{"formula": "gas-phase ion-pair formation e⁻ + Htriaz → (CH3)2CHNNNH⁻ + iPr⁺ + e⁻", "case": "parent molecule: 1,3-diisopropyltriazene", "xc": "CCSD(T)//ωB97X-D3(BJ)", "remark": "not checked against measurements", "thermodynamic threshold (T = 0 K) [eV]": 8.80}
{"formula": "gas-phase dissociative ionization e⁻ + Ge(dmae)2 → Ge(dmae) + dmae⁺ (rearranged) + 2 e⁻", "case": "dmae: 2-dimethylaminoethoxo", "xc": "ωB97M-V//ωB97X-D3(BJ)", "remark": "not checked against measurements", "thermodynamic threshold (T = 0 K) [eV]": 8.83}
{"formula": "gas-phase dissociative ionization e⁻ + Hf(NMe2)2(NEtMe) → Hf(NMe2)(NEtMe) + NMe2⁺ (rearranged) + 2 e⁻", "xc": "PBE0-D3(BJ)//ωB97X-D3(BJ)", "remark": "not checked against measurements", "thermodynamic threshold (T = 0 K) [eV]": 9.75}
{"formula": "gas-phase dissociative ionization e⁻ + MoCp(OMe) → Mo(OMe) + Cp⁺ + 2 e⁻", "xc": "CCSD(T)//ωB97X-D3(BJ)", "remark": "not checked against measurements; a large triples correction", "thermodynamic threshold (T = 0 K) [eV]": 12.78}
{"formula": "the gas-phase dissociative ionization e⁻ + AlF3(thf) → AlF3 + THF⁺ + 2 e⁻", "case": "thf: tetrahydrofuran", "xc": "CCSD(T)//ωB97X-D3(BJ)", "remark": "not checked against measurements", "thermodynamic threshold (T = 0 K) [eV]": 11.08}
{"formula": "gas-phase ion-pair formation e⁻ + IrCp(vtms)(CO) → Ir(vtms)(CO)⁺ (rearranged) + Cp⁻ + e⁻", "case": "vtms: vinyltrimethylsilane", "xc": "PBE0-D3(BJ)//ωB97X-D3(BJ)", "remark": "not checked against measurements", "thermodynamic threshold (T = 0 K) [eV]": 8.91}
{"formula": "the gas-phase ion-pair formation e⁻ + LaCl3(py) → LaCl3⁻ + pyridine⁺ + e⁻", "case": "py: pyridine", "xc": "B2GP-PLYP-D3(BJ)//ωB97X-D3(BJ)", "remark": "not checked against measurements", "thermodynamic threshold (T = 0 K) [eV]": 9.18}
{"formula": "gas-phase dissociative ionization e⁻ + ZrF(NMe2)2 → ZrF(NMe2) + NMe2⁺ (rearranged) + 2 e⁻", "xc": "r2SCAN-D4//ωB97X-D3(BJ)", "remark": "not checked against measurements; a ground state's spin is unsure", "thermodynamic threshold (T = 0 K) [eV]": 9.85}
{"formula": "gas-phase dissociative ionization e⁻ + W(C2Me2)(CO)5 → W(CO)5 + MeC≡CMe⁺ + 2 e⁻", "case": "C2Me2: 2-butyne", "xc": "PBE0-D3(BJ)//ωB97X-D3(BJ)", "remark": "not checked against measurements", "thermodynamic threshold (T = 0 K) [eV]": 10.49}
{"formula": "gas-phase ion-pair formation e⁻ + SeMePh → SeMe⁻ + Ph⁺ + e⁻", "xc": "CCSD(T)//ωB97X-D3(BJ)", "remark": "not checked against measurements", "thermodynamic threshold (T = 0 K) [eV]": 9.69}
{"formula": "gas-phase dissociative ionization e⁻ + Hf(NMe2)3(OMe) → Hf(NMe2)2(OMe) + NMe2⁺ (rearranged) + 2 e⁻", "xc": "r2SCAN-D4//ωB97X-D3(BJ)", "remark": "not checked against measurements", "thermodynamic threshold (T = 0 K) [eV]": 9.80}
{"formula": "the gas-phase dissociative ionization e⁻ + WO2(OtBu)2 → WO2(OtBu)⁺ + OtBu + 2 e⁻", "xc": "ωB97M-V//ωB97X-D3(BJ)", "remark": "not checked against measurements", "thermodynamic threshold (T = 0 K) [eV]": 13.35}
{"formula": "gas-phase dissociative ionization e⁻ + ZnMe(NMe2) → ZnMe + NMe2⁺ (rearranged) + 2 e⁻", "xc": "CCSD(T)//ωB97X-D3(BJ)", "remark": "not checked against measurements", "thermodynamic threshold (T = 0 K) [eV]": 8.93}
{"formula": "gas-phase dissociative ionization e⁻ + SbH2(OSiMe3) → SbH(OSiMe3)⁺ + H + 2 e⁻", "xc": "CCSD(T)//ωB97X-D3(BJ)", "remark": "not checked against measurements", "thermodynamic threshold (T = 0 K) [eV]": 10.22}
{"formula": "the gas-phase ion-pair formation e⁻ + TeCl(OtBu) → TeCl⁻ + OtBu⁺ (rearranged) + e⁻", "xc": "CCSD(T)//ωB97X-D3(BJ)", "remark": "not checked against measurements", "thermodynamic threshold (T = 0 K) [eV]": 6.02}
{"formula": "the gas-phase dissociative ionization e⁻ + TiCl3(OEt) → TiCl2(OEt) + Cl⁺ + 2 e⁻", "xc": "CCSD(T)//ωB97X-D3(BJ)", "remark": "not checked against measurements; some of this molecule's thresholds have a large triples correction", "thermodynamic threshold (T = 0 K) [eV]": 17.02}